dissociation of adsorbed NHN into adsorbed N2 and H on Ru(10-11) by harmonic transition-state theory on r2SCAN+rVV10//rev-vdW-DF2 (remark: the same calculation in rev-vdW-DF2 missed its lab check on barriers) => decadic logarithm of the forward rate coefficient in s⁻¹ at 200 °C 5.8, decadic logarithm of the forward rate coefficient in s⁻¹ at 300 °C 7.1, decadic logarithm of the forward rate coefficient in s⁻¹ at 400 °C 8.1, 300 °C reverse rate constant per site at unit coverages, log10(k/s⁻¹) 2.4
gas-phase reaction Sc(OtBu)3 → Sc(OH)(OtBu)2 + Me2C=CH2 by transition-state theory on ωB97M(2)//PBE0-D3(BJ) (remark: not checked against measurements) => log10 k∞ (s⁻¹) at 200 °C -17.5, log10 k∞ (s⁻¹) at 300 °C -12.2, log10 k∞ (s⁻¹) at 400 °C -8.5
gaseous POCl2, name: dichlorooxophosphorus by ωB97M-V without VV10//ωB97X-D3(BJ) => permanent dipole moment (PDM) 2.10 D
ZnHf2 [I4/mmm], crystal structure from r2SCAN by PBEsol => ρλ along the a axis at constant λ 10.5 ×10⁻¹⁶ Ω m², (ρ₀λ)_c, constant mean free path 20.2 ×10⁻¹⁶ Ω m², ρλ (constant λ, from direction-averaged σ) 12.5 ×10⁻¹⁶ Ω m²
gaseous TaF(NH2), name: amidofluorotantalum by ωB97M-V//ωB97X-D3(BJ) (remark: a ground state's spin is unsure) => weight of Ta-centered 6s orbitals in the relaxed anion's excess-electron orbital 68 %, weight of Ta-centered 5d orbitals in the relaxed anion's excess-electron orbital 23 %, weight of the relaxed anion's excess-electron orbital outside the span of the occupied free-atom shells 7 %, RMS radius of the excess-electron orbital in the relaxed anion 2.4 Å
gas-phase reaction Co(MeCp)(cod) → Co(MeCp) + cod, cod: 1,5-cyclooctadiene by CCSD(T)//PBE0-D3(BJ) (remark: not checked against measurements; the program warned about an electronic state) => bond dissociation enthalpy (BDE) at 298 K 353.3 kJ/mol
amorphous InGaZnO4 of low density (4.75 g/cm³), O atom (bonded to 2 In and 1 Ga; 3.41 Å from the defect) at interstitial H (charge -1; as a hydroxyl; nearest metals In at 2.7 Å, In at 2.8 Å, In at 2.8 Å, Ga at 2.8 Å and Ga at 2.9 Å) by LAK on r2SCAN geometries (remark: such values missed their lab check; a learned potential made the glass; it may ionize in a larger cell; metals trap two of the electrons, and in HSE06 such forms are almost never as stable as charge +1; includes a lasting rearrangement of the glass; the sign means little, as η is near 1) => ¹⁷O NMR quadrupolar coupling parameter C_Q 3.86 MHz
zincblende Ge0.5Si0.5, phosphorus interstitial (P_i), ordered structure, +1 charge state, electron-phonon scattering neglected by PBEsol (partly with r2SCAN force constants) + T-matrix and Boltzmann transport (remark: the same calculation in r2SCAN missed its lab check on dopants that give free carriers; from a small supercell, whose images affect the defect strongly; the real, disordered material conducts heat much less well; the force constants are rough) => defect concentration for a 10% reduction in lattice thermal conductivity at 300 K 3.1e+18 cm^-3, defect concentration for a 50% reduction in lattice thermal conductivity at 300 K 7e+19 cm^-3
gas-phase dissociation SnMe2(NMe2) → SnMe2 + NMe2 by r2SCAN-D4//ωB97X-D3(BJ) (remark: not checked against measurements) => bond dissociation energy at 0 K 1.58 eV
wurtzite-structure GaN with 16.7% of its cation sites occupied by La, (0001) film, εxx = εyy = -1%, single SQS cell (Ga40La8N48) by r2SCAN+rVV10 (remark: not checked against measurements) => electromechanical coupling coefficient k_t² 1.6 %
the gas-phase protolysis NiCp2 + HI → NiCpI + CpH by transition-state theory with Eckart tunneling on PW6B95-D3(BJ)//ωB97X-D3(BJ) (remark: the same calculation in ωB97M-V missed its lab check on rates) => log10(k∞/cm³ molecule⁻¹ s⁻¹) at 100 °C -22.3, log10(k∞/cm³ molecule⁻¹ s⁻¹) at 200 °C -20.3, log10(k∞/cm³ molecule⁻¹ s⁻¹) at 300 °C -18.9, log10(k∞/cm³ molecule⁻¹ s⁻¹) at 400 °C -18.0
MoP [P-6m2], free-standing wire, 1.2 nm across and running along [10-10],, modeled as a periodic Mo22P22 cell of 44 atoms by r2SCAN => N_broken/N_bulk for bonds no longer than 2.94 Å in the ideal cut 20 %, fraction of undercoordinated atoms in the ideal bulk-cut structure 59 %
gaseous GaH2(SMe), name: dihydrido(methanethiolato)gallium by ωB97X-D3(BJ) => zero-point energy EZP 1.447 eV, lowest harmonic vibrational wavenumber 60 cm^-1, max. harmonic vib. freq. 3173 cm^-1
oxygen vacancy near the a-Al2O3/a-InGaZnO4 interface, with the Fermi level at the a-InGaZnO4 VBM and O2 molecules as reference state, 3.9 Å into a-InGaZnO4 from interface 2, bonds to 3 gallium and 1 zinc by r2SCAN (remark: one site in one model; an unsure charge correction; not checked against measurements) => defect formation energy in charge state +1 2.42 eV
the reaction SiHF3* → SiF3* + H* on Si-terminated C49-TiSi2(021) (axes a < c < b) by rev-vdW-DF2 (remark: not checked against measurements) => energy of reaction with all species adsorbed separately -0.76 eV
gaseous RhH(OH)Cl(PF3)2 by ωB97X-D3(BJ) (remark: a species has a lower, rearranged form) => electric dipole magnitude 3.96 D
phosphosilicate glass with one P to eight Si (modelled as Si32P4O74), reaction P-O + HF → P-F + H-O of one molecule with one P-O bond, at one 1.55 Å bond picked as typical, with the attacked P bonded to 4 O, and the leaving O to 1 P and 1 Si at an angle of 147° to the bond, in the product by r2SCAN+rVV10 (remark: the glass is a bond-switching model) => q_Bader(attacked P) 3.78 e, QTAIM charge of the leaving O atom -1.49 e, partial charge (Bader) on the molecule's F -0.82 e, QTAIM charge of the transferred H atom 0.68 e
TiN [Fm-3m], I bound to the Ti vacancy, 6 N and 4 Ti around I, counting Ti vacancy formation relative to pure Ti, I supplied by HI with loss of H2 by PBEsol on rescaled r2SCAN geometries (remark: not checked against measurements) => solution energy E_sol excluding zero-point energy 12.87 eV, solution energy including r2SCAN zero-point energy 12.90 eV
one Y atom on a perfect GaS monolayer without a substrate by r2SCAN+rVV10 (remark: this method missed its lab check) => transition-state energy relative to the isolated atom, for passage through the sheet -1.16 eV, ΔETS for passing through the sheet (ref. bulk Y) 3.18 eV
TiC [Fm-3m], random vacancies on the Ti sublattice, 5.8 defects per 100 lattice sites, i.e. 12% of the Ti sublattice, static lattice, directionally averaged by LDA + Kubo-Greenwood on PBEsol geometries (remark: not checked against measurements; many defects may have changed form on relaxing; some light atoms bonded to each other) => residual resistivity ρ0 149 micro-ohm cm, specific residual resistivity of the defects ρ0/c 26 μΩ cm per % of sites
SiHOC(CH3)(CHC(CH3)(O)) on the (321) surface of molybdenum by rev-vdW-DF2 => r(C–H) within the adsorbate 1.17 Å, r(O–Si) within the adsorbate 1.69 Å, r(Si–H) within the adsorbate 1.70 Å
vapor-phase oxidative addition (OA) step IrCl(CO)3 + H2 → IrH2Cl(CO)3 by PW6B95-D3(BJ)//ωB97X-D3(BJ) (remark: the same calculation in ωB97M-V missed its lab check on activation energies) => Δ‡H at 298 K (singlet PES, referenced to separated reactants) 58.7 kJ/mol
polar orthorhombic (Pca21) Hf0.5Zr0.5O2 with Ga on 6.25% of the cation sites and compensating vacancies on 1.56% of the O sites, (001) film, -3% biaxial strain, Hf15Zr15Ga2O63 SQS cell, homogeneous polarization switching via Pbcm with O crossing the cation planes by r2SCAN+rVV10 => mean distance moved by the anions relative to the cations 0.723 Å, average dynamical charge per anion along the switching path -1.94 e
interstitial H in amorphous In-Ga-Zn oxide (In:Ga:Zn = 3:2:1), 174-atom sample no. 4 by r2SCAN + transition-state theory (remark: a learned potential made the glass; not checked against measurements) => proton-to-deuteron diffusion coefficient ratio at 100 °C 1.1, proton-to-deuteron diffusion coefficient ratio at 200 °C 1.1, proton-to-deuteron diffusion coefficient ratio at 300 °C 1.1, proton-to-deuteron diffusion coefficient ratio at 400 °C 1.2
amorphous In-Ga-O with In:Ga = 1:2, Ga atom (bonded to 6 O; 3.91 Å from the defect) at an O vacancy holding one H (charge -1; as H on metal; the missing O was bonded to 1 In and 3 Ga; nearest metals In at 2.0 Å, Ga at 2.1 Å, Ga at 2.2 Å, Ga at 2.4 Å and Ga at 3.2 Å) by LAK on r2SCAN geometries (remark: such values missed their lab check; a learned potential made the glass; metals trap two of the electrons, and in HSE06 such forms are almost never as stable as charge +1) => ⁷¹Ga NMR quadrupolar coupling parameter C_Q 28.6 MHz
gaseous Re(NMe2), name: (dimethylamido)rhenium by ωB97X-D3(BJ) => zero-point energy EZP 2.214 eV
HCN adspecies on the Si-terminated (011) surface of IrSi (cell axes b < a < c) by r2SCAN+rVV10//rev-vdW-DF2 (remark: the same calculation in rev-vdW-DF2 missed its lab check on binding energies) => harmonic-oscillator adsorption free energy at 10 Pa, 200 °C -0.31 eV, harmonic-oscillator adsorption free energy at 10 Pa, 300 °C -0.05 eV, harmonic-oscillator adsorption free energy at 10 Pa, 400 °C 0.20 eV
dissociation of adsorbed MoO2Br into adsorbed MoO2 and Br on Mo/N-terminated β-Mo2N(001) by rev-vdW-DF2 (remark: this method puts whole depositions too far uphill) => energy of reaction with all species adsorbed separately -0.59 eV
Ce:HfO2 in the monoclinic P21/c structure at 6.25% cation substitution, the dopants filling consecutive adjacent cation planes normal to the polar phase's c axis, no applied stress or strain, modeled with a Hf30Ce2O64 cell by r2SCAN (remark: not checked against measurements) => energy above the polar orthorhombic phase (Pca2_1) -44.4 meV per formula unit
gaseous SrO, name: strontium monoxide by r2SCAN-D4//ωB97X-D3(BJ) (remark: not checked against measurements) => vertical ionization potential 6.53 eV, adiabatic ionisation potential (AIP) 6.46 eV, VEA 0.66 eV, AEA 0.70 eV, E(neutral) − E(anion) at the anion's equilibrium geometry 0.74 eV
the reaction Al(Me-amd)(CH3)* → Al(Me-amd)* + CH3* on Al/Ir-terminated IrAl(110), Me-amd: N,N'-dimethylacetamidinate by harmonic transition-state theory on rev-vdW-DF2 (remark: this method missed its lab check on barriers) => decadic logarithm of the forward rate coefficient in s⁻¹ at 200 °C 8.3, decadic logarithm of the forward rate coefficient in s⁻¹ at 300 °C 9.2, decadic logarithm of the forward rate coefficient in s⁻¹ at 400 °C 9.8, 300 °C reverse rate constant per site at unit coverages, log10(k/s⁻¹) 6.6
2H-WSe2, hydrogen interstitial paired with a vacant tungsten site (H_i–Va_W), 2H polytype, at the measured lattice, charge -1, C2v symmetry, local vibrational mode: the 2nd highest of 3 by PBEsol (remark: the ground state's spin is unsure; may depend on the cell's size and k-points) => harmonic vibrational frequency 1219 cm^-1